First-principles data

* tetragonal TiCaSrO₄ in P4/nmm, (0 0 1)-oriented surface: r2SCAN+rVV10 valence band maximum below the vacuum level 4.16 eV
* triclinic Sn₂SiTe₆ in P1̄: r2SCAN+rVV10 mass density 5.96 g/cm3, signed distance to the hull of all other phases (positive above) 25 meV per atom, cohesive energy per atom 3.12 eV/atom, DOS(EF) 0.37 per eV per atom
* monoclinic Cu₃Ru₂ in C2/m: r2SCAN meta-GGA volume 12.3 Å³ per atom
* orthorhombic RuMn₃ in Immm: r2SCAN meta-GGA magnetic moment per atom 0.00 μ_B/atom
* orthorhombic AlZnSbSe in Pca2₁: HSE06 hybrid DFT calculated minimum direct band gap 2.22 eV
* hexagonal BeCN₂ in P6₃cm: r2SCAN+rVV10 magnetic moment per atom 0.00 μ_B/atom
* cubic Pa₃LaO₄ in Pm3̄m: r2SCAN meta-GGA volume 15.3 Å³ per atom
* triclinic MgCO₃·5H₂O in P1̄: r2SCAN+rVV10 volume 7.9 Å³ per atom
* hexagonal Re₂Cr₂LiF₁₅ in P6₃22: r2SCAN+U magnetic moment per atom 0.00 μ_B/atom
* tetragonal MgAg₂SiTe₄ in I4̄, light: sun, lifetime: 1, gap: HSE06, bands: semilocal: HSE06, with r2SCAN's spin-orbit correction calculated band gap Eg in the photovoltaic cell 1.61 eV
* orthorhombic IrOsTa in Cmcm: r2SCAN meta-GGA critical strain at the ideal tensile strength 20 %, ideal tensile strength along the c axis 47.3 GPa
* cubic Fe₃BaNaO₆ in Ia3̄: r2SCAN+U stabilisation energy of non-collinear magnetic order with respect to the lowest-energy collinear order 24.1 meV per magnetic atom, stabilisation energy of non-collinear magnetic order at fixed crystal structure 28.0 meV per magnetic atom, E(lowest coplanar or collinear) − E(noncoplanar) 0.0 meV per magnetic atom, E(trial's own order) − E(lowest order found, collinear or not) 24.1 meV per magnetic atom, angle between the nearest non-collinear spins 120 °, net moment per magnetic atom from an unconstrained noncollinear calculation 0.00 μ_B
* monoclinic Fe₂Mn₂Cd₃Li₅Rb₇S₁₄ in Cm: HSE06 hybrid DFT calculated Eg 2.07 eV
* cubic RuFe in Pm3̄m: r2SCAN meta-GGA magnetic moment per atom 0.00 μ_B/atom
* monoclinic Ru₂P₂Se in P2₁: r2SCAN+rVV10 formation energy per atom -0.64 eV/atom
* triclinic MoBa₃OSe₄ in P1̄: r2SCAN meta-GGA volume 29.8 Å³ per atom
* PtIn2GeS5 in Cmcm: PET-MAD, harmonic, on a structure that the potential relaxed and DFT didn't frequency of the softest zone-centre optic mode with a machine-learning interatomic potential (negative when imaginary) 18 cm⁻¹, MLIP highest zone-center phonon frequency without the non-analytical correction 398 cm⁻¹, MLIP-predicted frequency of the softest cell-doubling mode (negative for an unstable mode) 15 cm⁻¹, frequency of the most unstable phonon mode with a machine-learned interatomic potential (negative, or 0 if all modes are stable) 0 cm⁻¹, maximum phonon frequency (machine-learning potential) 399 cm⁻¹, average vibrational frequency calculated with a machine-learned force field 202 cm⁻¹
* tetragonal Al₃Zr₅C₂ in I4/mmm: r2SCAN meta-GGA magnetic moment per atom 0.00 μ_B/atom
* tetragonal BePdMn in P4/mmm: r2SCAN meta-GGA maximum local moment m_max 3.72 μ_B, saturation magnetisation μ_0M_s 0.00 T, magnitude of the spin polarisation of the Fermi-level density of states 0.00 %, min(E_non-FM) − EFM -26 meV per magnetic atom
* monoclinic TiHfSbSe₆ in P2₁/m: r2SCAN+rVV10 (remark: the magnetic order is undecided) maximum local moment m_max 0.11 μ_B, saturation magnetisation μ_0M_s 0.00 T, magnitude of the spin polarisation of the Fermi-level density of states 23 %, min(E_non-FM) − EFM 1 meV per magnetic atom
* rhombohedral ScY₃O₆ in R3̄, compare: mixture: BEEF-vdW against the same mixture relaxed again BEEF-vdW energy relative to the mixture of competing phases -3 meV per atom
* triclinic Nb₂RuO₅ in P1̄: r2SCAN meta-GGA mass density 5.44 g/cm3, signed distance to the hull of all other phases (positive above) 95 meV per atom, cohesive energy per atom 6.60 eV/atom, DOS(EF) 0.15 per eV per atom
* orthorhombic Ni₄MoP in Pnma: r2SCAN meta-GGA magnetic moment per atom 0.16 μ_B/atom
* orthorhombic PtSmGeBr₇ in Cmcm: r2SCAN+rVV10 (remark: 4f moments left out) magnetic moment per atom 0.00 μ_B/atom